Formula, Space group, System, Functional, Result
Sr2SnI6, "C2/m, monoclinic", "(001) biaxial strain, ε∥ = +3%, ε⊥ = 0", r²SCAN+D3(BJ), average nearest-neighbour interatomic distance 3.257 Å; shortest center-to-vertex distance in the I coordination polyhedron 3.210 Å; d_max from I to its first coordination shell 3.317 Å
Ag2InBS4, I-4, on the lattice of Ag2GaBS4, r2SCAN, average nearest-neighbour interatomic distance 2.122 Å; ⟨d⟩ from the In site to its 4 NNs 2.431 Å